Calculated properties

Calculations on the gas-phase reaction Al(EtCp)Cl2 → Al(CH3)Cl2 + cyclo[C(CH2)CHCHCHCH] with ωB97M-V//PBE0-D3(BJ) (remark: this method missed its lab check on main-group barriers; a bond opens before this saddle, over an unknown barrier) yield an activation enthalpy at 298 K (one step) of 221.3 kJ/mol. With HSE, we obtain for a vacancy–Mg defect pair (V_{C}–Mg_{Si}) in 4H-silicon carbide (4H polytype, charge +1, spin 1/2, on the hexagonal site of Si and the quasi-cubic site of C, about C1 symmetry, nucleus: Si with 4 C at 1.85 to 1.89 Å, 1.85 Å from the atom with the most spin, mean of 2 alike) a net spin on the atom (in its Voronoi cell) of 0.006 electrons, a net s spin on the atom (in its PAW sphere) of -0.003 electrons, a net p spin on the atom (in its PAW sphere) of -0.005 electrons and a net d spin on the atom (in its PAW sphere) of 0.009 electrons. Calculations on SiCl3N(C(CH3)(NCH3))(CH3) adsorbed on Ru/Si-terminated CsCl-type RuSi(110) with r2SCAN+rVV10//rev-vdW-DF2 (remark: the same calculation in rev-vdW-DF2 missed its lab check on binding energies; an adsorbed state has a lower form, perhaps behind a barrier; a lower, chelated state may have been missed) yield a harmonic free energy of adsorption at 10 Pa (200 °C) of 0.70 eV, a harmonic free energy of adsorption at 10 Pa (300 °C) of 1.01 eV and a harmonic free energy of adsorption at 10 Pa (400 °C) of 1.31 eV. With r2SCAN+rVV10, we obtain for bis(ethylcyclopentadienyl)ruthenium adsorbed on a full inhibitor layer of butyl(dimethylamino)dimethylsilane (bound by SiMe2(nBu)(NMe2) + H* → SiC6H15* + C2H7N; 2.1 per nm²), less one molecule per cell, on amorphous SiO₂ film surface with an areal OH density of 4.1/nm² (1.45 nm² cell) (remark: not checked against measurements; one patch of a glass that a learned potential made; the slab has a lower form) a molecular adsorption energy (negative if bound) of -1.12 eV. With scalar-relativistic PBE0, we obtain for an isolated pair of neutral Na and Sb atoms (lowest electronic state found, spin-unrestricted) (remark: unlike r2SCAN's) a net number of unpaired spins (1.6 Å apart) of 0.00. Calculations on a Pca2_1 HfO₂ (011) slab in vacuum (8 cation layers) (polar axis c, with 5 H2O taken up on each face per 37 Å² cell) with r2SCAN+rVV10 (remark: not checked against measurements) yield a mean cation Bader charge in cation layer 1 (counted from the polarization's positive face) of 2.66 e, a mean cation Bader charge in cation layer 2 (counted from the polarization's positive face) of 2.67 e, a mean cation Bader charge in cation layer 3 (counted from the polarization's positive face) of 2.66 e, a mean cation Bader charge in cation layer 4 (counted from the polarization's positive face) of 2.66 e, a mean cation Bader charge in cation layer 5 (counted from the polarization's positive face) of 2.66 e and a mean cation Bader charge in cation layer 6 (counted from the polarization's positive face) of 2.66 e. With RPBE//rev-vdW-DF2, we obtain for C₂H₄* on Mo(111) (remark: the same calculation in rev-vdW-DF2 missed its lab check on binding energies) a harmonic free energy of adsorption at 10 Pa (200 °C) of 0.37 eV, a harmonic free energy of adsorption at 10 Pa (300 °C) of 0.62 eV and a harmonic free energy of adsorption at 10 Pa (400 °C) of 0.86 eV. With r2SCAN+rVV10, we obtain for one Cl2 molecule in fluorosilicate glass (SiOF) with 7 atomic percent fluorine (model composition Si₃₆F₈O₆₈) (at one cell's bottleneck, in a ring of 12 Si and 12 O atoms, centred 2.47 Å from the nearest atom of the undisturbed glass, closest contact Cl to F 2.77 Å, at the transition state) (remark: the glass is a bond-switching model) a Bader charge of the molecule of 0.03 e, a bond length in the molecule of 1.967 Å, a largest displacement of an atom of the glass of 0.58 Å and a strain energy of the glass of 0.39 eV. With harmonic transition-state theory on optB88-vdW//rev-vdW-DF2, we obtain for the elementary step Ti(CH₃C(CH₂)CH₃)Cl₃* → TiCl₃* + CH₃C(CH₂)CH₃* over γ-TiAl(110) with Al termination (remark: the same calculation in rev-vdW-DF2 missed its lab check on barriers) a log10 of the forward rate constant in s⁻¹ (200 °C) of 9.0, a log10 of the forward rate constant in s⁻¹ (300 °C) of 9.8, a log10 of the forward rate constant in s⁻¹ (400 °C) of 10.3 and a log10 of the backward rate constant in s⁻¹ (300 °C, per site at unit coverages) of 7.4. Calculations on the gas-phase reaction Si(CH3)3(NHSi(CH3)3) + Si(OH)2(OSiH3)2 → Si(CH3)3(OSi(OH)(OSiH3)2) + Si(CH3)3(NH2) (second reactant: a molecular model of a geminal silanol; surface modeled: silica) with ωB97M-V//ωB97X-D3(BJ) (remark: not checked against measurements) yield a reaction enthalpy at 298 K of -59.1 kJ/mol, a Gibbs energy of reaction at 100 °C and 1 bar of -61.4 kJ/mol, a Gibbs energy of reaction at 200 °C and 1 bar of -61.5 kJ/mol, a Gibbs energy of reaction at 300 °C and 1 bar of -61.5 kJ/mol and a Gibbs energy of reaction at 400 °C and 1 bar of -61.4 kJ/mol. With RPBE + defect scattering theory, we obtain for a Co-site vacancy (V_{Co}) in cobalt disilicide in Fm3̄m (remark: not checked against measurements) a residual resistivity in the dilute limit of 11.5 μΩ cm per at.%. With PBEsol on r2SCAN geometries, we obtain for interstitial O (2.6 Å into the electrode from the electrode's outer plane that the polarization points towards; nearest its centre are O at 0.0 Å, Ti at 1.9 Å and Ti at 1.9 Å) in a stack of orthorhombic Hf₀.₅Zr₀.₅O₂ thin film between (111)-oriented TiN electrodes, with 5.6 additional oxygen atoms per square nanometer (remark: atoms' shifts narrowly missed their lab check; one small model of the interface; the oxide has a head-to-head domain wall) an initial-state Ti 2p binding-energy shift caused by the defect (one atom 1.9 Å from the defect's centre, the 3rd highest in value of 3 sorts there) of -0.03 eV, an initial-state Ti 2p binding-energy shift caused by the defect (one atom 1.9 Å from the defect's centre, the 2nd highest in value of 3 sorts there) of 0.03 eV, an initial-state Ti 2p binding-energy shift caused by the defect (one atom 1.9 Å from the defect's centre, the highest in value of 3 sorts there) of 0.21 eV, an initial-state Ti 2p binding-energy shift caused by the defect (one atom 2.0 Å from the defect's centre) of 0.42 eV, an initial-state N 1s binding-energy shift caused by the defect (one atom 2.2 Å from the defect's centre, the lower in value of 2 sorts there) of -1.03 eV and an initial-state N 1s binding-energy shift caused by the defect (mean over 2 atoms 2.2 Å from the defect's centre, the higher in value of 2 sorts there) of -0.34 eV. With r2SCAN on HSE06 geometries, we obtain for a silicon–oxygen divacancy (V_{Si}–V_{O}) in sinoite (disilicon dinitride oxide) (charge 0, spin 1, about C1 symmetry, nucleus: O with 2 Si at 1.61 to 1.64 Å, 5.21 Å from the atom with the most spin) (remark: the ground state is unsure; in a test radical the isotropic part was over 25% off the all-electron value) an isotropic ¹⁷O hyperfine coupling a of -2.30 MHz and an axial ¹⁷O hyperfine coupling b (A∥ = a + 2b) of -1.22 MHz. With HSE06 on r2SCAN geometries, we obtain for an O atom (bonded to 3 In; 3.23 Å from the defect) at an O vacancy holding one H (charge +1; as H on metal; the missing O was bonded to 1 In, 1 Ga and 1 Zn; nearest metals Ga at 2.0 Å, Zn at 2.0 Å, In at 2.5 Å, Zn at 3.2 Å and In at 3.4 Å) in amorphous InGaZnO₄ (a-InGaZnO₄) (remark: such values missed their lab check; a learned potential made the glass) a quadrupole coupling C_Q of ¹⁷O of 5.38 MHz. Calculations on H2 adsorbed on a full inhibitor layer of acetic acid (bound by AcOH → C2H3O2* + ½ H2; 6.7 per nm²) on bare Cu(111) surface (1.48 nm² cell) with r2SCAN+rVV10 yield a shortest distance from the molecule's H to the surface's O of 2.52 Å and a net Bader charge of the adsorbed molecule of 0.00 e. Calculations on an H atom (neighbours Zn at 1.82 Å (which has 3 O), Ga at 1.85 Å (4 O), In at 2.05 Å (5 O); nearest O at 2.44 and 2.51 Å) at an O vacancy holding one H (charge 0; as H on metal; the missing O was bonded to 1 In, 1 Ga and 2 Zn; nearest metals Zn at 1.7 Å, Zn at 1.9 Å, Ga at 2.2 Å, In at 2.3 Å and Zn at 2.8 Å) in amorphous In-Ga-Zn-O (In:Ga:Zn = 1:3:6) with LAK on r2SCAN geometries (remark: not checked against measurements; a learned potential made the glass; it may ionize in a larger cell; this form is never the stable one in HSE06) yield an isotropic ¹H hyperfine coupling of 98 MHz, a principal ¹H hyperfine value (smallest in size) of 89.0 MHz, a principal ¹H hyperfine value (middle in size) of 92.0 MHz and a principal ¹H hyperfine value (largest in size) of 113 MHz. Calculations on an In atom (bonded to 5 O and 1 H; to 5 O without the defect; 2.32 Å from the defect) at interstitial H (charge -1; as H on metal; nearest metals Ga at 1.5 Å, In at 2.3 Å, Zn at 2.5 Å, Zn at 2.5 Å and Zn at 3.1 Å) in amorphous In-Ga-Zn oxide (In:Ga:Zn = 1:1:4) with LAK on r2SCAN geometries (remark: such values missed their lab check, which had only other elements; a learned potential made the glass; usually not the lowest form at this charge; includes a lasting rearrangement of the glass) yield a quadrupole coupling C_Q of ¹¹⁵In of -140 MHz. With r²SCAN, we obtain for Zn on Al's site next to interstitial H in wurtzite AlN in P63mc (charge 0, C3v symmetry, atom: the defect's H, with 1 N and 1 Zn as neighbours) an on-site force constant (stiffest axis, with all other atoms held) of 42.8 eV/Å², an on-site force constant (middle axis, with all other atoms held) of 1.14 eV/Å², an on-site force constant (softest axis, with all other atoms held) of 1.10 eV/Å² and a harmonic zero-point energy with H less that with D of 79 meV. Calculations on B19 WIr with GGA-PBEsol (remark: not checked against measurements) yield a product ρλ of resistivity and mean free path (constant mean free path, along a) of 6.75 ×10⁻¹⁶ Ω m², a product ρλ of resistivity and mean free path (constant mean free path, along b) of 6.79 ×10⁻¹⁶ Ω m², a product ρλ of resistivity and mean free path (constant mean free path, along c) of 9.14 ×10⁻¹⁶ Ω m² and a product ρλ of resistivity and mean free path (constant mean free path, averaged over directions) of 7.41 ×10⁻¹⁶ Ω m². With ωB97M-V/SMD//B3LYP-D4, we obtain for the wet-etch step in which NH₃ in water breaks the Ge-Si bond of the SiGe cluster model GeH₂(SiH₃)-SiH₃ (3 further explicit waters, etchant at 1 mol/L, direct path with no adduct) (remark: this method missed its lab check; no saddle was found, so a constrained structure stands in for it) an electronic energy of the first transition state relative to the separated reactants (Ge-N forms and Ge-Si breaks) of 114.0 kJ/mol. Calculations on polar orthorhombic (Pca21) Hf0.5Zr0.5O2 with Ba on 6.25% of the cation sites and compensating vacancies on 3.12% of the O sites ((001) film at -2% biaxial strain, one quasi-random Hf15Zr15Ba2O62 cell) with r²SCAN (remark: not checked against measurements) yield a computed band gap (counting any defect levels) of 4.33 eV. Calculations on a single Ni adatom on hydroxylated α-Al2O3(0001), with 15.3 bridging OH per nm² (unreacted with the surface) with rev-vdW-DF2 (remark: the same calculation in r2SCAN+rVV10 missed its lab check; the program warned about an electronic state) yield a binding energy against the free atom (positive if bound) of 1.31 eV. Calculations on Ga-substituted rutile TiO₂ (8-f.u. supercell, 2 Ga_Ti, 1 oxygen vacancy) (lowest arrangement found, (101) film clamped to the lattice of SnO2, space group P1, the ideal rutile cell's axes, single domain at 0 K and fixed strain) with LDA (remark: the same calculation in r2SCAN+rVV10 missed its lab check; for one orientation of the dopants; the cell is polar, so this may be a frozen ferroelectric's response; undoped rutile TiO2 comes out much too soft) yield a mean static permittivity of 72.2, a static permittivity normal to the film of 58.1, a static permittivity along a of 70.1, a static permittivity along b of 77.3 and a static permittivity along c of 69.1. With r2SCAN ΔSCF on r2SCAN+rVV10 geometries, we obtain for a surface O atom (bonded to 4 Mg, and to Si of the adsorbate; 0.5 Å above the adsorbate-free surface's top heavy atom) beside intact adsorbed SiH2Cl2 on bare MgO(100) (coverage 0.71 per nm²) (remark: its lab check passed, but had no case like this; a bond of the surface opens) a core-level O 1s binding energy (from the vacuum level of the adsorbate-free surface, calibrated to one measured line) of 535.87 eV, a core-level O 1s binding-energy shift (relative to the substrate's own line) of 2.00 eV, an initial-state part of the O 1s shift (relative to the substrate's own line) of 2.00 eV and a final-state (screening) part of the O 1s shift (relative to the substrate's own line) of 0.00 eV.